Simulation summary

Formula & Space group & Theory & Result \\
\hline
Mg2Al2Se3S2 & P-3m1 & r²SCAN+rVV10 & mean electron effective mass 0.41 m_e \\
K2SrNb6Cl18 & R-3 & r2SCAN meta-GGA & hole mass (in the ab plane) 20 m_e; hole mass (along c) 8.9 m_e \\